First-principles data

crystal & functional & result \\
\hline
AlF + H$_3$Sn–SbH$_2$ insertion reaction & ωB97M-V (PySCF, def2-TZVPD) & ΔE‡ for insertion 95.32 kJ/mol; reaction energy ΔE -67.28 kJ/mol \\
oxygen chemisorbed on a one-atom-thick molybdenum overlayer on gold on the (111) face of silver & the mean of r2SCAN and BEEF-vdW & adsorption energy of atomic oxygen at 1/4 monolayer coverage -4.65 eV; work function change at 1/4 ML -0.39 eV; energy cost of switching the first and second atomic layers with O on the surface 1.7 eV/atom \\
Ru (20$\bar{2}$3) GB with S_i (site 1) + C_i (site 3) + S_Ru (loose site) & PET-MAD (a learned potential) & GB segregation energy E$_{seg}$ per defect -0.966 eV; γ$_{GB}$ -0.0206 J m-2; excess volume per unit area 1.11 angstrom \\
C-doped Mo Σ13(510) GB (C_i at site 1 + C_Mo at the open site) & PET-MAD (a learned potential) & GB segregation energy E$_{seg}$ per defect -0.309 eV; γ$_{GB}$ 1.29 J m-2; excess volume per unit area 0.965 angstrom \\
the insertion of SnI2 into H3Sn-OH & CCSD(T) at the basis limit & precursor complex binding energy 88.35 kJ/mol; ΔE‡ for insertion 12.73 kJ/mol; reaction energy ΔE -53.46 kJ/mol \\
O adlayer on a monolayer Ti film atop Ir on Pt(111) under an imposed strain of +0.6% & the mean of r2SCAN and BEEF-vdW & adsorption energy of atomic oxygen at 1/4 monolayer coverage -6.67 eV; work function change at 1/4 ML 0.18 eV; energy cost of switching the first and second atomic layers with O on the surface 0.96 eV/atom \\
arsenic dopant occupying germanium site 4 in atomic plane 1, surrounded by 2 Ti, 1 Ge and 2 Si atoms, in sample 4 of the interface between Si$_{0.5}$Ge$_{0.5}$ and amorphous Ti$_{0.33}$(Si,Ge)0.67 & PET-MAD (a learned potential, unrelaxed) & segregation energy relative to the bulk -0.525 eV \\
Ir Σ5(310) GB + S_i (site 1) + S_i (site 2) & PET-MAD (a learned potential) & GB segregation energy E$_{seg}$ per defect -1.96 eV; excess volume per unit area 1.56 angstrom \\